alpha-aluminium oxide (R-3c), complex formed by interstitial H and interstitial O, charge +1; r2SCAN (remark: such values missed their lab check, which had only other elements); initial-state Al 2p core-level binding-energy shift relative to the perfect crystal (single atom 2.2 Å from the defect center, lower value of the 2 inequivalent sites at that distance) 0.59 eV; mean Al 2p BE shift vs. defect-free bulk in the initial-state approximation (2 atoms 2.2 Å from the defect centre, higher-valued of 2 groups at this distance) 0.73 eV; initial-state ΔBE(Al 2p) vs. defect-free crystal (single atom at r = 2.5 Å from defect center) 0.53 eV; initial-state ΔBE(Al 2p) vs. defect-free crystal (single atom at r = 2.8 Å from defect center) 0.52 eV; initial-state Al 2p core-level binding-energy shift relative to the perfect crystal (single atom 3.2 Å from the defect center, lower value of the 2 inequivalent sites at that distance) 0.56 eV; initial-state Al 2p core-level shift (CLS, binding-energy scale) from pristine bulk for one atom in the shell 3.2 Å from the defect center, higher in value of the shell's 2 site classes 0.68 eV